Crystal	Symmetry	Case	Theory	Remark	Enthalpy of formation [eV atom⁻¹]	measured
Cd2Si2Sb3P	C2, No. 5	-	DFT (LDA)	doubtful: it includes the strain energy of another functional's geometry	0.04	-
CeAsSb	P4/nmm, No. 129	-	TM	-	-1.02	-
Al3N2Sb	Immm, No. 71	-	DFT-r2SCAN	-	-0.33	-
Mn2Pd3Au3	Pmmm	-	DFT-PBEsol	-	-0.20	-
Pd2MnGa	Fm-3m, No. 225	-	r²SCAN-L	-	-0.48	formation enthalpy -218 kJ/mol (L21)
Ti3Co5Al2	P4/mmm	-	DFT-r2SCAN	doubtful: it includes the strain energy of another functional's geometry	-0.49	-
Au3SbO4	P-43n	-	DFT-PBEsol	-	-0.12	-
ordered Ga0.5Al0.5N	P3m1, No. 156	P3m1 order with 25% unlike pairs	DFT-r2SCAN	-	-1.18	-